Computed values

| compound | space group | case | functional | result |
|---|---|---|---|---|
| Hf7C3 | R-3m | Y substituting for Hf (site 4 of 4), 1 in 28 | r2SCAN | substitution energy 1.0 eV |
| BaAu3Ge | C2/m, no. 12 | gold-site zinc (Zn_Au) (4-fold site), 1 in 18 | r2SCAN+rVV10 | substitution energy 0.3 eV |
| Ni4Au3(101) surface | I4/mmm, no. 139 | 8.2 Å film | PBEsol | work function 4.9 eV |
| Cd4ZnSeTe4 | Cm, no. 8 | neutral cadmium monovacancy (V_Cd) (site 2 of 4), 30-atom cell, from the pure elements | PBEsol | defect formation energy 2.5 eV |
| MgAg2GeS4 | Pmn21, no. 31 | neutral magnesium monovacancy (V_Mg), 32-atom cell | TASK | calculated widest gap near the Fermi level 2.440 eV; calculated gap between filled and empty levels 0.000 eV |
| BaAl2Si2 | I4/mmm | - | PBEsol | lattice constant a 4.262 Å; lattice constant c 11.68 Å |
| TiTa3Co8 | P-4m2, no. 115 | tantalum-site zirconium (Zr_Ta) (next to 12 Co and 4 Ta), 1 in 6 | r2SCAN+rVV10 | substitution energy -0.1 eV |
| rutile-type CaCl2 | - | calcium-site indium (In_Ca), 1 in 8 | SevenNet-0 (machine-learned potential) | substitution energy 4.4 eV |